Computed values

According to PBE, LaFe9P5 (space group P63/mmc) has a volume of 13 Å³ per atom.
According to PBEsol, MgZnV2F10 (space group C2) has a largest spin moment on one atom of 1.851 μB.
According to GFN1-xTB (tight binding), InGaN<sub>2</sub> (space group No. 160) (+0.5% uniaxial strain parallel to [0001]) has an energy relative to the unstrained cell of 0.141 meV/atom and a uniaxial stress, positive in tension of 0.605 GPa.
According to PBEsol, IrCo3GeSi3 (space group R3) (at 10 GPa) has a lowest optical phonon at the zone centre (negative if imaginary) of 153.4 cm⁻¹.